- C2 Mn1 Nb4 S4 in P2/m, #10: r2SCAN meta-GGA maximum spin moment within an atomic sphere 4.13 μ_B